Calculated properties

crystal  symmetry  system  theory  remark  surface energy [J/m^2]  experimental value
CdHgS2  Pca21  (100) surface, 7.2 Å film  LDA  doubtful: it includes the strain energy of another functional's geometry  0.46  -
beta-trisilicon tetranitride  -  (0001) face, t_film = 4.4 Å  PBE+D3(BJ)  doubtful: it includes the strain energy of another functional's geometry  3.13  Si3N4 (phase not stated): mean surface energy = 1.8 J/m² (powder, clean, not oxidised)
B3 zinc monoxide  -  (110) face, t_film = 9.8 Å  TPSS  doubtful: it includes the strain energy of another functional's geometry  0.90  -
SiO2  I41/amd  (100) surface, 7.0 Å film  MACE-MPA-0 (machine-learned potential)  -  0.95  SiO2 (amorphous): mean surface energy = 0.26 J/m² (296 K, total surface energy, anhydrous, heat of solution)
Ga2PAs  Pmn21  (100) face, t_film = 7.9 Å  PBE+D3(BJ)  doubtful: it includes the strain energy of another functional's geometry  0.82  -
HgP4  P21/c  (010) face, t_film = 15.6 Å  r2SCAN+rVV10  -  0.85  -
IrPd3  P-3m1  (10-10) surface, 7.0 Å film  PBEsol  doubtful: it includes the strain energy of another functional's geometry  1.94  -
Ag2CuAl2  C2/m  (001) surface, 4.6 Å film  EAM (force field)  -  1.24  -
L10 AuAg  P4/mmm  (110) face, t_film = 6.2 Å  PW91  -  1.14  -
In2AlPAs2  P3m1  (11-20) face, t_film = 8.4 Å  revPBE  doubtful: it includes the strain energy of another functional's geometry  0.44  -
CaLiAs  P-62m  (10-10) surface, 18.6 Å film  PET-OMat-S (machine-learned potential)  -  0.86  -
MgZnTe2  R3m  (11-20) surface, 8.8 Å film  MS2  doubtful: it includes the strain energy of another functional's geometry  0.32  -
HfZr2N3  P-3m1  (10-10) surface, 8.3 Å film  LDA  -  3.10  -
Cu2InAlO4  P-3m1  (10-10) face, t_film = 5.3 Å  MACE-MPA-0 (machine-learned potential)  -  0.56  -
LaFeSi  P4/nmm  (100) face, t_film = 8.1 Å  SevenNet-l3i5 (machine-learned potential)  -  1.03  -
rock salt yttrium monoarsenide  -  (001) face, t_film = 17.5 Å  PBE  -  0.65  -